Q: What does binary-encounter-Bethe (BEB) theory on Hartree-Fock orbitals with an ωB97M-V threshold give for gaseous B(CF3)2 (name: bis(trifluoromethyl)boron) (remark: not checked against measurements)?
A: The total electron ionization cross section at 100 eV is 9.50 Å², the total electron ionization cross section at 200 eV is 8.96 Å², the total electron ionization cross section at 500 eV is 6.04 Å² and the total electron ionization cross section at 1000 eV is 3.88 Å².

Task: estimate the binary-encounter-Bethe (BEB) theory on Hartree-Fock orbitals with an ωB97M-V threshold result for gaseous SnMeBr3 (name: tribromo(methyl)tin) (remark: not checked against measurements).
Answer: total electron ionization cross section at 100 eV 16.7 Å², total electron ionization cross section at 200 eV 12.5 Å², total electron ionization cross section at 500 eV 7.00 Å² and total electron ionization cross section at 1000 eV 4.16 Å²

Q: What does binary-encounter-Bethe (BEB) theory on Hartree-Fock orbitals with an ωB97M-V threshold give for gaseous C2F5Br (name: bromopentafluoroethane) (remark: not checked against measurements)?
A: The total electron ionization cross section at 100 eV is 10.5 Å², the total electron ionization cross section at 200 eV is 9.42 Å², the total electron ionization cross section at 500 eV is 6.13 Å² and the total electron ionization cross section at 1000 eV is 3.88 Å².

Q: What does binary-encounter-Bethe (BEB) theory on Hartree-Fock orbitals with an ωB97M-V threshold give for gaseous HfF4(NHMe2) (name: (dimethylamine)tetrafluorohafnium) (remark: not checked against measurements; Hartree-Fock's electronic state may differ from DFT's)?
A: The total electron ionization cross section at 100 eV is 13.8 Å², the total electron ionization cross section at 200 eV is 12.3 Å², the total electron ionization cross section at 500 eV is 7.86 Å² and the total electron ionization cross section at 1000 eV is 4.95 Å².

Q: What does binary-encounter-Bethe (BEB) theory on Hartree-Fock orbitals with an ωB97M-V threshold give for gaseous AlH2(OSiH3) (name: dihydrido(siloxo)aluminium) (remark: not checked against measurements)?
A: The total electron ionization cross section at 100 eV is 8.52 Å², the total electron ionization cross section at 200 eV is 6.57 Å², the total electron ionization cross section at 500 eV is 3.77 Å² and the total electron ionization cross section at 1000 eV is 2.26 Å².

Task: estimate the binary-encounter-Bethe (BEB) theory on Hartree-Fock orbitals with an ωB97M-V threshold result for gaseous ZrCl4(NHMe2) (name: tetrachloro(dimethylamine)zirconium) (remark: not checked against measurements; Hartree-Fock's electronic state may differ from DFT's).
Answer: total electron ionization cross section at 100 eV 22.5 Å², total electron ionization cross section at 200 eV 17.8 Å², total electron ionization cross section at 500 eV 10.4 Å² and total electron ionization cross section at 1000 eV 6.26 Å²

Task: estimate the binary-encounter-Bethe (BEB) theory on Hartree-Fock orbitals with an ωB97M-V threshold result for gaseous YCl2(OMe) (name: dichloro(methoxo)yttrium) (remark: not checked against measurements; Hartree-Fock's electronic state may differ from DFT's).
Answer: total electron ionization cross section at 100 eV 14.1 Å², total electron ionization cross section at 200 eV 11.2 Å², total electron ionization cross section at 500 eV 6.57 Å² and total electron ionization cross section at 1000 eV 3.98 Å²

Task: estimate the binary-encounter-Bethe (BEB) theory on Hartree-Fock orbitals with an ωB97M-V threshold result for gaseous MnBr2 (name: manganese dibromide) (remark: not checked against measurements; its ionization threshold is unsure; Hartree-Fock's electronic state may differ from DFT's).
Answer: total electron ionization cross section at 100 eV 10.5 Å², total electron ionization cross section at 200 eV 8.08 Å², total electron ionization cross section at 500 eV 4.72 Å² and total electron ionization cross section at 1000 eV 2.87 Å²

Q: What does binary-encounter-Bethe (BEB) theory on Hartree-Fock orbitals with an ωB97M-V threshold give for gaseous IF4 (name: iodine tetrafluoride) (remark: not checked against measurements)?
A: The total electron ionization cross section at 100 eV is 7.13 Å², the total electron ionization cross section at 200 eV is 6.58 Å², the total electron ionization cross section at 500 eV is 4.36 Å² and the total electron ionization cross section at 1000 eV is 2.78 Å².

Q: What does binary-encounter-Bethe (BEB) theory on Hartree-Fock orbitals with an ωB97M-V threshold give for gaseous PtOCl2 (name: dichlorooxoplatinum) (remark: not checked against measurements; its ionization threshold is unsure; Hartree-Fock's electronic state may differ from DFT's; a ground state's spin is unsure)?
A: The total electron ionization cross section at 100 eV is 11.4 Å², the total electron ionization cross section at 200 eV is 9.36 Å², the total electron ionization cross section at 500 eV is 5.65 Å² and the total electron ionization cross section at 1000 eV is 3.47 Å².

Task: estimate the binary-encounter-Bethe (BEB) theory on Hartree-Fock orbitals with an ωB97M-V threshold result for gaseous AlF3(PMe3) (name: trifluoro(trimethylphosphine)aluminium) (remark: not checked against measurements).
Answer: total electron ionization cross section at 100 eV 15.4 Å², total electron ionization cross section at 200 eV 12.9 Å², total electron ionization cross section at 500 eV 7.97 Å² and total electron ionization cross section at 1000 eV 4.93 Å²

Task: estimate the binary-encounter-Bethe (BEB) theory on Hartree-Fock orbitals with an ωB97M-V threshold result for gaseous AlBr2I (name: dibromoiodoaluminium) (remark: not checked against measurements).
Answer: total electron ionization cross section at 100 eV 13.9 Å², total electron ionization cross section at 200 eV 10.2 Å², total electron ionization cross section at 500 eV 5.62 Å² and total electron ionization cross section at 1000 eV 3.32 Å²

Task: estimate the binary-encounter-Bethe (BEB) theory on Hartree-Fock orbitals with an ωB97M-V threshold result for gaseous ScHCl2 (name: dichlorohydridoscandium) (remark: not checked against measurements; Hartree-Fock's electronic state may differ from DFT's).
Answer: total electron ionization cross section at 100 eV 9.58 Å², total electron ionization cross section at 200 eV 7.43 Å², total electron ionization cross section at 500 eV 4.29 Å² and total electron ionization cross section at 1000 eV 2.58 Å²

Task: estimate the binary-encounter-Bethe (BEB) theory on Hartree-Fock orbitals with an ωB97M-V threshold result for gaseous AlH2Me (name: dihydrido(methyl)aluminium) (remark: not checked against measurements).
Answer: total electron ionization cross section at 100 eV 6.63 Å², total electron ionization cross section at 200 eV 4.95 Å², total electron ionization cross section at 500 eV 2.77 Å² and total electron ionization cross section at 1000 eV 1.65 Å²

Q: What does binary-encounter-Bethe (BEB) theory on Hartree-Fock orbitals with an ωB97M-V threshold give for gaseous ZrF4(SMe2) (name: (dimethyl sulfide)tetrafluorozirconium) (remark: not checked against measurements; Hartree-Fock's electronic state may differ from DFT's)?
A: The total electron ionization cross section at 100 eV is 15.0 Å², the total electron ionization cross section at 200 eV is 13.0 Å², the total electron ionization cross section at 500 eV is 8.21 Å² and the total electron ionization cross section at 1000 eV is 5.13 Å².

Q: What does binary-encounter-Bethe (BEB) theory on Hartree-Fock orbitals with an ωB97M-V threshold give for gaseous TiFCl3 (name: trichlorofluorotitanium) (remark: not checked against measurements; Hartree-Fock's electronic state may differ from DFT's)?
A: The total electron ionization cross section at 100 eV is 11.9 Å², the total electron ionization cross section at 200 eV is 9.69 Å², the total electron ionization cross section at 500 eV is 5.81 Å² and the total electron ionization cross section at 1000 eV is 3.56 Å².

Q: What does binary-encounter-Bethe (BEB) theory on Hartree-Fock orbitals with an ωB97M-V threshold give for gaseous CH (name: methylidyne) (remark: not checked against measurements)?
A: The total electron ionization cross section at 100 eV is 2.43 Å², the total electron ionization cross section at 200 eV is 1.90 Å², the total electron ionization cross section at 500 eV is 1.10 Å² and the total electron ionization cross section at 1000 eV is 0.660 Å².

Q: What does binary-encounter-Bethe (BEB) theory on Hartree-Fock orbitals with an ωB97M-V threshold give for gaseous VOBr2 (name: dibromooxovanadium) (remark: not checked against measurements; its ionization threshold is unsure; Hartree-Fock's electronic state may differ from DFT's)?
A: The total electron ionization cross section at 100 eV is 11.1 Å², the total electron ionization cross section at 200 eV is 8.81 Å², the total electron ionization cross section at 500 eV is 5.20 Å² and the total electron ionization cross section at 1000 eV is 3.17 Å².

Q: What does binary-encounter-Bethe (BEB) theory on Hartree-Fock orbitals with an ωB97M-V threshold give for gaseous Ga(SiCl3)Cl2 (name: dichloro(trichlorosilyl)gallium) (remark: not checked against measurements)?
A: The total electron ionization cross section at 100 eV is 18.8 Å², the total electron ionization cross section at 200 eV is 14.8 Å², the total electron ionization cross section at 500 eV is 8.71 Å² and the total electron ionization cross section at 1000 eV is 5.32 Å².

Task: estimate the binary-encounter-Bethe (BEB) theory on Hartree-Fock orbitals with an ωB97M-V threshold result for gaseous BCl(OH2) (name: aquachloroboron) (remark: not checked against measurements).
Answer: total electron ionization cross section at 100 eV 6.94 Å², total electron ionization cross section at 200 eV 5.57 Å², total electron ionization cross section at 500 eV 3.30 Å² and total electron ionization cross section at 1000 eV 2.01 Å²

Task: estimate the binary-encounter-Bethe (BEB) theory on Hartree-Fock orbitals with an ωB97M-V threshold result for gaseous ScCl3(SMe2) (name: trichloro(dimethyl sulfide)scandium) (remark: not checked against measurements; Hartree-Fock's electronic state may differ from DFT's).
Answer: total electron ionization cross section at 100 eV 20.2 Å², total electron ionization cross section at 200 eV 15.8 Å², total electron ionization cross section at 500 eV 9.11 Å² and total electron ionization cross section at 1000 eV 5.49 Å²

Q: What does binary-encounter-Bethe (BEB) theory on Hartree-Fock orbitals with an ωB97M-V threshold give for gaseous MoSF4 (name: tetrafluorosulfidomolybdenum) (remark: not checked against measurements; Hartree-Fock's electronic state may differ from DFT's)?
A: The total electron ionization cross section at 100 eV is 9.87 Å², the total electron ionization cross section at 200 eV is 8.83 Å², the total electron ionization cross section at 500 eV is 5.73 Å² and the total electron ionization cross section at 1000 eV is 3.62 Å².

Q: What does binary-encounter-Bethe (BEB) theory on Hartree-Fock orbitals with an ωB97M-V threshold give for gaseous TaCl4(OCH2CF3) (name: tetrachloro(2,2,2-trifluoroethoxo)tantalum) (remark: not checked against measurements; Hartree-Fock's electronic state may differ from DFT's)?
A: The total electron ionization cross section at 100 eV is 21.8 Å², the total electron ionization cross section at 200 eV is 18.2 Å², the total electron ionization cross section at 500 eV is 11.1 Å² and the total electron ionization cross section at 1000 eV is 6.87 Å².

Q: What does binary-encounter-Bethe (BEB) theory on Hartree-Fock orbitals with an ωB97M-V threshold give for gaseous TaF5(OMe2) (name: (dimethyl ether)pentafluorotantalum) (remark: not checked against measurements; Hartree-Fock's electronic state may differ from DFT's)?
A: The total electron ionization cross section at 100 eV is 14.0 Å², the total electron ionization cross section at 200 eV is 12.7 Å², the total electron ionization cross section at 500 eV is 8.28 Å² and the total electron ionization cross section at 1000 eV is 5.25 Å².

Q: What does binary-encounter-Bethe (BEB) theory on Hartree-Fock orbitals with an ωB97M-V threshold give for gaseous GeOCl (name: chlorooxogermanium) (remark: not checked against measurements; its ionization threshold is unsure)?
A: The total electron ionization cross section at 100 eV is 6.96 Å², the total electron ionization cross section at 200 eV is 5.49 Å², the total electron ionization cross section at 500 eV is 3.21 Å² and the total electron ionization cross section at 1000 eV is 1.94 Å².

Q: What does binary-encounter-Bethe (BEB) theory on Hartree-Fock orbitals with an ωB97M-V threshold give for gaseous FeBr2 (name: iron dibromide) (remark: not checked against measurements; Hartree-Fock's electronic state may differ from DFT's)?
A: The total electron ionization cross section at 100 eV is 10.4 Å², the total electron ionization cross section at 200 eV is 8.07 Å², the total electron ionization cross section at 500 eV is 4.75 Å² and the total electron ionization cross section at 1000 eV is 2.90 Å².

Q: What does binary-encounter-Bethe (BEB) theory on Hartree-Fock orbitals with an ωB97M-V threshold give for gaseous AlH2(OEt) (name: ethoxodihydridoaluminium) (remark: not checked against measurements)?
A: The total electron ionization cross section at 100 eV is 10.1 Å², the total electron ionization cross section at 200 eV is 8.01 Å², the total electron ionization cross section at 500 eV is 4.69 Å² and the total electron ionization cross section at 1000 eV is 2.84 Å².

Q: What does binary-encounter-Bethe (BEB) theory on Hartree-Fock orbitals with an ωB97M-V threshold give for gaseous GaCl2(OSiH3) (name: dichloro(siloxo)gallium) (remark: not checked against measurements)?
A: The total electron ionization cross section at 100 eV is 13.2 Å², the total electron ionization cross section at 200 eV is 10.6 Å², the total electron ionization cross section at 500 eV is 6.40 Å² and the total electron ionization cross section at 1000 eV is 3.95 Å².

Task: estimate the binary-encounter-Bethe (BEB) theory on Hartree-Fock orbitals with an ωB97M-V threshold result for gaseous SnH2(OH)2 (name: dihydridodihydroxotin) (remark: not checked against measurements).
Answer: total electron ionization cross section at 100 eV 7.54 Å², total electron ionization cross section at 200 eV 6.16 Å², total electron ionization cross section at 500 eV 3.70 Å² and total electron ionization cross section at 1000 eV 2.26 Å²

Task: estimate the binary-encounter-Bethe (BEB) theory on Hartree-Fock orbitals with an ωB97M-V threshold result for gaseous SnCl(OH) (name: chloro(hydroxo)tin) (remark: not checked against measurements).
Answer: total electron ionization cross section at 100 eV 8.24 Å², total electron ionization cross section at 200 eV 6.41 Å², total electron ionization cross section at 500 eV 3.71 Å² and total electron ionization cross section at 1000 eV 2.23 Å²

Q: What does binary-encounter-Bethe (BEB) theory on Hartree-Fock orbitals with an ωB97M-V threshold give for gaseous BuPO3H2 (name: butylphosphonic acid) (remark: not checked against measurements)?
A: The total electron ionization cross section at 100 eV is 17.0 Å², the total electron ionization cross section at 200 eV is 14.1 Å², the total electron ionization cross section at 500 eV is 8.50 Å² and the total electron ionization cross section at 1000 eV is 5.22 Å².

Q: What does binary-encounter-Bethe (BEB) theory on Hartree-Fock orbitals with an ωB97M-V threshold give for gaseous GaCl3(NHMe2) (name: trichloro(dimethylamine)gallium) (remark: not checked against measurements)?
A: The total electron ionization cross section at 100 eV is 18.5 Å², the total electron ionization cross section at 200 eV is 14.8 Å², the total electron ionization cross section at 500 eV is 8.83 Å² and the total electron ionization cross section at 1000 eV is 5.42 Å².